Calculated properties

r2SCAN predicts that As on Al's site in alpha-Al2O3 (R-3c) (charge 0) (remark: such values missed their lab check, which had only other elements) has an initial-state Al 2p binding-energy shift from the perfect crystal (one atom 2.8 Å from the defect's centre) of 0.08 eV, an initial-state Al 2p binding-energy shift from the perfect crystal (mean over 3 atoms 2.9 Å from the defect's centre) of 0.04 eV and an initial-state Al 2p binding-energy shift from the perfect crystal (mean over 2 atoms 3.2 Å from the defect's centre) of -0.04 eV.

rev-vdW-DF2 predicts that the surface reaction HCOOH(ads) → COOH(ads) + H(ads) on Ru(0001) precovered with 1.3 ethylcyclopentadienyl groups per nm² (1.59 nm² surface supercell) has a C-H distance in the transition state (breaking bond) of 1.35 Å, a magnitude of the transition state's imaginary frequency (rigid slab) of 267 cm-1, a net Bader charge on the adsorbate in the transition state of -0.60 e and a zero-point correction to the forward barrier of -0.12 eV.

r2SCAN+rVV10 predicts that NF3 adsorbed on the clean Mo(110) surface (coverage 0.89 per nm², reacted: split into N (on Mo) and 3 × F (on Mo), 3 F-N bonds opened) (remark: this method missed its lab check; other products may be lower) has a reactive adsorption energy from the gas (negative if exothermic) of -12.87 eV.

RPA+rSE@PBEsol//r2SCAN+rVV10 gives NH3 adsorbed on fluorinated bixbyite In2O3(111), with 3.4 bridging F per nm² (coverage 0.56 per nm², intact) (remark: not checked against measurements) an adsorption energy (negative if bound) of -1.25 eV.

LDA on r2SCAN+rVV10 geometries gives a freestanding Hf0.5Zr0.5O2 membrane with (110) faces and 8 cation layers, derived from the monoclinic P21/c polymorph (alternating planes of hafnium and zirconium, uptake of 1 H2O per 38 Å² cell on each face) (remark: not checked against measurements) an energy relative to the bulk monoclinic (P21/c) phase and free H2O at 0 K of 216.0 meV per cation and an energy of the crystal that it was cut from relative to the bulk monoclinic (P21/c) phase of 0.3 meV per cation.

RPBE gives F occupying an interstitial site at the coincidence boundary between Al3Sc(111) and N-terminated TiN(111) (0.87 nm² of interface per solute atom, surface cell ratio 1:4, relative rotation 0°, residual TiN strain -3.4% / -3.4%) (remark: not checked against measurements; an idealized interface, with no sites tried inside the TiN) a segregation energy from an interstitial site in bulk Al3Sc (negative if bound) (most stable site) of -0.92 eV.

r2SCAN ΔSCF on r2SCAN+rVV10 geometries predicts that a Cl atom (in AlCl2; bonded to Al, and to Rh of the surface) of the adsorbed product of the step AlCl3 → AlCl2* + Cl* on bare Rh(111) (coverage 1.01 per nm²) (remark: not checked against measurements; the product may have lower forms) has a core-level Cl 2p3/2 binding-energy shift (relative to Cl bonded to Al in gaseous AlCl3, after adding the adsorbate-free surface's work function) of -2.86 eV, an initial-state part of the Cl 2p3/2 shift (relative to Cl bonded to Al in gaseous AlCl3, after adding the adsorbate-free surface's work function) of 0.24 eV and a final-state (screening) part of the Cl 2p3/2 shift (relative to Cl bonded to Al in gaseous AlCl3, after adding the adsorbate-free surface's work function) of -3.10 eV.

ωB97M-V/C-PCM//B3LYP-D4 with no outer waters gives the aqueous equilibrium [ZrF3(OH)(H2O)4] + HF ⇌ [ZrF4(H2O)4] + H2O (remark: not checked against measurements, and ωB97M-V/SMD's mean absolute error on binding constants is 8.1 log units) a log10 of the equilibrium constant at 25 °C of 10.5.

r2SCAN predicts that interstitial O near the interface of SiO2 on Si3N4 (2.9 Å into the amorphous Si3N4 from interface 1, bonded to 2 Si at charge +1, bonded to 2 Si at charge -2) (remark: one site in one model; shallow levels aren't counted; includes a wider rearrangement of the stack) has a stable charge with the Fermi level at the VBM of amorphous Si3N4 of 0.00 e and a stable charge with the Fermi level at the CBM of amorphous Si3N4 of -2 e.

PBEsol on HSE06 geometries predicts that copper incorporated on the titanium sublattice in rutile titania (charge 0, spin 3/2, about C1 symmetry, nucleus: O with 3 Ti at 1.93 to 2.03 Å, 4.58 Å from the atom with the most spin, mean of 2 alike) (remark: a lower, rearranged state exists) has an isotropic ¹⁷O hyperfine coupling a of -1.17 MHz, an axial ¹⁷O hyperfine coupling b (A∥ = a + 2b) of -2.25 MHz, a quadrupole coupling eQVzz/h of ¹⁷O of 1.03 MHz and a net spin on the atom (in its Voronoi cell) of 0.040 electrons.

r2SCAN+rVV10//rev-vdW-DF2 gives the CH3O* adlayer on Si–Ti-terminated C54-TiSi2(131) (cell axes a < b < c) (1.11 nm² surface supercell) (remark: not checked against measurements; at best metastable in rev-vdW-DF2) a mean formation energy per adsorbate (11.8 per nm², against CH4(g), H2O(g) and H2(g)) of 0.57 eV.

r2SCAN-D4//ωB97X-D3(BJ) gives gaseous CoCl(NH2) (name: amidochlorocobalt) (remark: not checked against measurements) an anion vertical detachment energy of 1.94 eV.

ωB97M-V//r2SCAN+rVV10 predicts that the reaction O-Si(SiCl3)Cl2* + H2O + H2O → O-Si(SiCl3)Cl(OH)* + HCl + H2O (co-reactant's ligand exchange; following O-H* + Si2Cl6 → O-Si(SiCl3)Cl2* + HCl; the grafted Si is bonded to one O of the surface; SiCl3 = trichlorosilyl) on α-cristobalite SiO2(101) terminated by 4.9 non-geminal single silanol groups per nm² (surface cell area 1.63 nm²) (remark: r2SCAN+rVV10 missed its lab check on barriers) has an activation barrier (from the adsorbed state) of 0.67 eV, a transition-state energy (relative to the separated reactants) of -0.44 eV, a reverse barrier (from the adsorbed products) of 0.24 eV and an overall barrier (largest rise from any state to a later one, desorption included) of 1.16 eV.

LDA gives wurtzite-type BeO with magnesium substituted on 41.7% of the cation sites (σ = 0, single SQS configuration, Be28Mg20O48) (remark: not checked against measurements) a lattice constant a of 2.941 Å and a lattice constant c of 4.547 Å.

LDA predicts that rutile TiO2 with 1 Ti replaced by Zr in a supercell of 8 formula units (P1 film, (101) orientation, epitaxially clamped to SnO2, axes of the rutile aristotype) (remark: not checked against measurements; for one orientation of the dopants; undoped rutile TiO2 comes out much too soft; includes local shifts around the defects) has a mean polar displacement of Ti along a of 0.025 Å, a mean polar displacement of Ti along b of 0.024 Å and a mean polar displacement of Ti along c of 0.010 Å.

LDA on rescaled PBEsol geometries predicts that the close-packed ledge of type A, with a fourfold microfacet, on (111)-oriented surfaces of aluminum (Fm-3m) (non-reconstructed, one atomic layer in height) (remark: not checked against measurements; not converged with the slab's thickness or the k-mesh; not resolved from the numerical error) has a step-step repulsion coefficient A (in an energy per length of A/w² for terraces of width w) of 153 meV Å.

PBE0-D3(BJ)/SMD//B3LYP-D4 with no outer waters gives the aqueous conversion of [Nb(O2)2(OH)(H2O)3] (distorted dodecahedral, singlet, ligand bound by 4 O) to [Nb(HO2)(O2)(OH)2(H2O)] (pentagonal bipyramidal, singlet, ligand bound by 3 O and 1 OH, protonated at coordinated O) (balanced by liquid water; ligand, in any protonation state: peroxide) (remark: not checked against measurements) a standard Gibbs energy change at 25 °C of -6.3 kJ/mol.

dielectric-dependent r2SCAN hybrid on r2SCAN geometries predicts that Sb_Si at a Lomer edge dislocation in silicon (Fd-3m) (Burgers vector 1/2⟨110⟩, line along ⟨110⟩, glide plane (001), core structure: 5/7 ring, one defect per 15.4 Å of line) (remark: the same calculation in r2SCAN missed its lab check; the crystal between the cell's cores is strongly sheared) has a binding energy to the dislocation (positive if they attract, charge +1) of 0.59 eV.

r2SCAN-D4//ωB97X-D3(BJ) predicts that the gas-phase oxidative addition Ru(tmm)(CO)2 + HI → RuH(tmm)I(CO)2 (tmm: trimethylenemethane) (remark: the same calculation in ωB97M-V missed its lab check on transition metals' reaction enthalpies; a species has a lower, rearranged form; a species is a high-lying triplet, not what would really form) has a reaction enthalpy at 298 K of 12.8 kJ/mol.

PBEsol (partly with r2SCAN force constants) + T-matrix gives aluminum incorporated on the carbon sublattice in 4H-silicon carbide (polytype 4H, C h-site, defect charge +1, spin 2S = 2) (remark: not checked against measurements; the defect's scattering is probably a little low; a weak resonance can come from the cell's size; leaves out scattering by the defect's spin or reorientation; from a small supercell, whose images affect the defect strongly; sensitive to a small gap between the defect's levels) a resonant phonon-scattering frequency of 4.2 THz.

PBE0-D3(BJ)/SMD//B3LYP-D4 gives the aluminum silicate model compound Si(OH)3-OAl(OH)2(H2O) undergoing Si–O cleavage by HF combined with H3O⁺ in aqueous medium (3 extra explicit H2O, [preassociated etchant] = 1 M, associative mechanism) (remark: this method missed its lab check; includes the metal's uptake of water; the metal may hold too few waters; forms with a further bridge, which can be much lower, were left out) a Gibbs energy of the product complex relative to the separated reactants (25 °C) of -29.3 kJ/mol.

LAK on r2SCAN geometries gives an In atom (neighbours O at 2.06, 2.10, 2.15, 2.19 and 2.21 Å; nearest metal Ga at 2.99 Å; 2.48 Å from the defect) at an O vacancy (charge +1; the missing O was bonded to 1 In, 1 Ga and 1 Zn; nearest metals Zn at 1.7 Å, Ga at 2.1 Å, In at 2.5 Å, Ga at 3.2 Å and Ga at 3.5 Å) in amorphous InGaZnO4 (cooled at 270 K/ps) (remark: a learned potential made the glass; this form is never the stable one in HSE06) a net s spin on the atom (in its PAW sphere) of 0.001 electrons, a net p spin on the atom (in its PAW sphere) of 0.004 electrons and a net d spin on the atom (in its PAW sphere) of 0.006 electrons.

RPBE + Boltzmann transport with electron-phonon scattering gives Hf2Au (I4/mmm) (remark: the same calculation in r2SCAN missed its lab check) a phonon-limited resistivity at 295 K (along a) of 21.9 μΩ cm, a phonon-limited resistivity at 295 K (along c) of 25.6 μΩ cm, a phonon-limited resistivity at 295 K (from the conductivity's mean over directions) of 23.0 μΩ cm and an electron mean free path at 295 K, as ρλ over the phonon-limited resistivity of 9.93 nm.

r2SCAN gives gallium(III) nitride (P6_3mc) (WZ, hydrostatic tensile loading) a volume change (at 12% mean linear strain) of 40.5 % and a volume change (at 12.5% mean linear strain) of 42.4 %.

r2SCAN gives silver incorporated on the tin sublattice in cassiterite (stannic oxide) a distance from the Ag atom to its nearest neighbour, O (charge -1) of 2.11 Å and a displacement of the Ag atom from the lattice site (charge -1) of 0.00 Å.

scalar-relativistic r2SCAN predicts that an isolated neutral Ar–Ga atom pair (state: lowest found, energy reference: free atoms) (remark: not checked against measurements) has an interaction energy (0.5 Å apart) of 1084.6 eV, an interaction energy (0.6 Å apart) of 585.8 eV, an interaction energy (0.7 Å apart) of 335.7 eV, an interaction energy (0.8 Å apart) of 207.3 eV, an interaction energy (0.9 Å apart) of 135.3 eV and an interaction energy (1 Å apart) of 90.75 eV.

ωB97M-V/SMD//B3LYP-D4 predicts that the aqueous cleavage of the Si-O bond of Si(C2H5)(OH)2-OSiH3 (a cluster model of a low-k film or a silane's monolayer) by OH⁻ (with 3 extra explicit water molecules and 1 M etchant, via an associative route) (remark: this method missed its lab check) has a gas-phase electronic part of the Gibbs energy barrier at 25 °C of 31.0 kJ/mol, a continuum solvation part of the Gibbs energy barrier at 25 °C of 21.8 kJ/mol, a zero-point part of the Gibbs energy barrier at 25 °C of 4.0 kJ/mol, a thermal enthalpy part of the Gibbs energy barrier at 25 °C of -6.5 kJ/mol and an entropic (-TΔS) part of the Gibbs energy barrier at 25 °C of 16.0 kJ/mol.

HSE06-D3(BJ)//r2SCAN+rVV10 gives bis(cyclopentadienyl)ruthenium adsorbed on β-Si3N4(0001) with surface group densities of 6.0 nm⁻² (OH) and 6.0 nm⁻² (NH) (1.50 nm² surface unit cell) (remark: not checked against measurements; the slab has a lower form) a molecular adsorption energy (negative if bound) of -0.71 eV.

harmonic transition-state theory on r2SCAN+rVV10//rev-vdW-DF2 gives CH3O(ads) → HCHO(ads) + H(ads) on CoSi(100) with mixed Co/Si termination (remark: the same calculation in rev-vdW-DF2 missed its lab check on barriers; the energy of spin polarization is rev-vdW-DF2's; the slab's lower magnetic state isn't used) a log10 of the forward rate constant in s⁻¹ (200 °C) of 6.3, a log10 of the forward rate constant in s⁻¹ (300 °C) of 7.4 and a log10 of the forward rate constant in s⁻¹ (400 °C) of 8.1.

transition-state theory on optB88-vdW//r2SCAN+rVV10 predicts that the reaction O-H* + Ta(NMe2)5 → O-Ta(NMe2)4* + HNMe2 (Ta(NMe2)5 = pentakis(dimethylamido)tantalum) on Cu2O(100) with 5.6 bridging OH per nm² (a model of copper's native oxide) (1.43 nm² cell, gas at 10 Pa) (remark: not checked against measurements) has a Arrhenius activation energy of desorption of the gaseous product (250 °C) of 0.78 eV and a log10 of the rate constant of desorption of the gaseous product in s⁻¹ (250 °C) of 11.4.

transition-state theory with Eckart tunneling on r2SCAN-D4//ωB97X-D3(BJ) gives the reaction of SiH4 with HCl to form SiH3Cl and H2 in the gas phase (remark: the same calculation in ωB97M-V missed its lab check on rates) a log10 of the rate constant in cm³ molecule⁻¹ s⁻¹ (100 °C, high-pressure limit) of -31.0, a log10 of the rate constant in cm³ molecule⁻¹ s⁻¹ (200 °C, high-pressure limit) of -26.9, a log10 of the rate constant in cm³ molecule⁻¹ s⁻¹ (300 °C, high-pressure limit) of -24.2 and a log10 of the rate constant in cm³ molecule⁻¹ s⁻¹ (400 °C, high-pressure limit) of -22.3.

HSE06 on r2SCAN geometries predicts that an O atom (bonded to 3 In and 1 Zn; 3.39 Å from the defect) at an O vacancy holding one H (charge +1; as H on metal; the missing O was bonded to 3 In; nearest metals In at 1.9 Å, In at 2.2 Å, In at 2.8 Å, In at 3.3 Å and In at 3.6 Å) in amorphous In-Ga-Zn-O (In:Ga:Zn = 10:1:1) (remark: such values missed their lab check; a learned potential made the glass) has a quadrupole coupling C_Q of ¹⁷O of 3.89 MHz.